{"compound": "K2Pd3Te4", "space_group": "Fmmm, orthorhombic", "method": "DFT (r2SCAN)", "a-axis length [Å]": 6.605, "lattice parameter b [Å]": 11.98, "length of lattice vector c [Å]": 13.92}
{"compound": "FeAl6", "space_group": "Cmcm", "system": "Ga substituting for Fe, 1 in 4", "method": "DFT (r2SCAN)", "a-axis length [Å]": 7.500, "lattice parameter b [Å]": 6.465, "length of lattice vector c [Å]": 8.746, "average distance from the dopant site to its 10 nearest neighbors [Å]": 2.685, "volume change per atom [%]": 3.590}
{"compound": "zinc silicate phase II", "system": "Au-for-Si substitution, substitution level 1/4", "method": "DFT (r2SCAN)", "a-axis length [Å]": 7.037, "length of lattice vector c [Å]": 6.706, "volume change per atom [%]": 4.358}
{"compound": "Zr2Se3Te", "space_group": "Cc, monoclinic", "method": "HSE06+D3", "a-axis length [Å]": 14.09, "lattice parameter b [Å]": 7.652, "length of lattice vector c [Å]": 6.632, "density [g cm⁻³]": 5.343, "mean nearest-neighbor separation [Å]": 2.707, "lattice angle β of the conventional cell [°]": 108.0}
{"compound": "Ag2HgSiSe2Te2", "space_group": "C2", "method": "DFT (r2SCAN)", "a-axis length [Å]": 13.55, "lattice parameter b [Å]": 6.107, "length of lattice vector c [Å]": 6.072}
{"compound": "LaCu2Zn2", "space_group": "I4/mmm, tetragonal", "system": "Pt-for-Cu substitution, substitution level 1/10", "method": "DFT (r2SCAN)", "a-axis length [Å]": 4.102, "length of lattice vector c [Å]": 10.83, "average distance from the dopant site to its 5 nearest neighbors [Å]": 2.604, "volume change per atom [%]": 0.703}
{"compound": "Sc7Co2S2", "space_group": "Imm2, orthorhombic", "method": "DFT (r2SCAN)", "a-axis length [Å]": 3.524, "lattice parameter b [Å]": 13.64, "length of lattice vector c [Å]": 8.433, "density [g cm⁻³]": 4.070, "mean nearest-neighbor separation [Å]": 2.617, "separation of the closest pair of atoms [Å]": 2.512}
{"compound": "In3Al2Sb5", "space_group": "R3m, rhombohedral", "system": "Si-for-Al substitution (site 2 of 2), substitution level 1/8", "method": "DFT (r2SCAN)", "a-axis length [Å]": 4.536, "length of lattice vector c [Å]": 55.34, "average distance from the dopant site to its 4 nearest neighbors [Å]": 2.702, "volume change per atom [%]": 0.208}